With DFT (r2SCAN), we obtain for MgSc3O [Pm-3m] an E_f of -1.4 eV per atom.
Calculations on TiSnS4 (titanium tin sulfide) [P-4m2] with mBEEF (remark: doubtful: it includes the strain energy of another functional's geometry) yield an E_f of -0.9 eV per atom.
With SCAN, we obtain for intermetallic Y2Pt4ZnAl3 [P-4m2] (remark: doubtful: it includes the strain energy of another functional's geometry) an E_f of -1.3 eV per atom.
Calculations on ZrCr3Al2C2 [P3m1] with DFT (PBEsol) yield an E_f of -0.3 eV per atom.